r2SCAN meta-GGA predicts that P bound to the C vacancy in cubic titanium carbide (TiC) in Fm-3m, #225 (P adjacent to 6 Ti) (remark: rough, from a coarse k-mesh) has a relaxation volume of 9.2 Å³. r²SCAN+rVV10 predicts that zinc blende AlN with Ga on 12.5% of the cation sites and La on 12.5% of the cation sites (stress-free, one quasi-random Al36Ga6La6N48 cell) (remark: not checked against measurements) has an energy relative to the wurtzite phase of 28.5 meV per formula unit. r²SCAN+rVV10 gives the etch step *Hf + *OH + HF(g) + HF(g) → *Hf-F + HF(g) + H2O(g) (HF turning OH into H2O, with a second HF as the proton's relay) on OH-covered m-HfO2(001) with 7.6 nm⁻² bridge-bonded OH (in-plane supercell area: 1.06 nm2) (remark: not checked against measurements; no saddle was found; the barrier from the intact adsorbed state is unknown) an activation barrier (from the start of the path) of 0.00 eV. PBEsol on r²SCAN geometries predicts that Na on Ti's site in amorphous Ru50Ti50 (mean over sites) (remark: the same calculation in r2SCAN missed its lab check; a learned potential made the glass; other atoms move most in some hops; some hops don't start from their lowest state; only 1 site gave a value; sites were chosen for an easy hop of the host's atom) has an activation energy of the vacancy hop relative to Ti's own (barrier difference less binding) of -0.89 eV. HSE06 hybrid DFT gives the In_Ga–Mn_Ga complex in hexagonal gallium nitride (charge 0, spin 2, about Cs symmetry, nucleus: Ga with 4 N at 1.94 to 1.96 Å, 3.13 Å from the atom with the most spin, mean of 2 alike) a quadrupole coupling eQVzz/h of ⁶⁹Ga of 5.04 MHz, a field-gradient asymmetry η of 0.42, a net spin on the atom (in its Voronoi cell) of 0.003 electrons, a net s spin on the atom (in its PAW sphere) of 0.002 electrons and a net p spin on the atom (in its PAW sphere) of 0.002 electrons. rev-vdW-DF2 gives N2(ads) on CH2CHCH2-precovered Ru(0001) with a CH2CHCH2 areal density of 2.9 × 10^14 cm⁻² (periodic surface cell of 1.02 square nanometres) a net Bader charge on the adsorbate of -0.35 e, a work function change on adsorption of 0.26 eV and a highest harmonic wavenumber of the adsorbate of 2051 cm-1. transition-state theory on HSE06-D3(BJ)//r²SCAN+rVV10 predicts that the reaction AlMe2(OiPr) → AlMe(OiPr)* + Me* (dissociative adsorption) on adsorbate-free anatase TiO2(101) (computational cell spanning 1.16 nm^2) (remark: r2SCAN+rVV10 missed its lab check on barriers; a lower path may exist) has a log10 of the rate constant of crossing the barrier in s⁻¹ (from the adsorbed state, 100 °C) of 3.1, a log10 of the rate constant of crossing the barrier in s⁻¹ (from the adsorbed state, 200 °C) of 5.3, a log10 of the rate constant of crossing the barrier in s⁻¹ (from the adsorbed state, 300 °C) of 6.7 and a log10 of the rate constant of crossing the barrier in s⁻¹ (from the adsorbed state, 400 °C) of 7.8. r2SCAN meta-GGA gives polar orthorhombic (Pca21) ZrO2 with La on 3.12% of the cation sites and Cl on 1.56% of the anion sites (zero stress, single Zr31LaO63Cl SQS, homogeneous polarization switching via the tetragonal phase) (remark: not checked against measurements) a switching barrier of 53.1 meV per formula unit, an energy of the reversed state relative to the start, with the dopants left in place of 11.1 meV per formula unit and a spontaneous polarization (half the charge switched along c) of 49.7 μC/cm².